Computed values

| Formula | Symmetry | System | Theory | Remark | Substitution energy [eV] |
|---|---|---|---|---|---|
| GaP | P3m1 | Ge replacing P (Ge_P), substitution level 1/18 | LDA | doubtful: it includes the strain energy of another functional's geometry | 1.53 |
| Mg4AlSb | R-3m | Ag replacing Mg (Ag_Mg) (10-fold site), substitution level 1/16 | PBEsol | - | 0.01 |